DFT results

GGA-PBE gives GePd₂Si [No. 31] (+1.5% biaxial strain in the (001) plane) a density of states within about 0.2 eV of the Fermi energy of 0.243 states/eV per atom, a strain energy of 3.825 meV atom⁻¹ and a mean biaxial stress (tension positive) of 2.469 GPa.

GGA-PBE gives AsCuF₄ [No. 65] (at 9 GPa) (remark: doubtful) a density of states within about 0.2 eV of the Fermi energy of 0.471 states/eV per atom.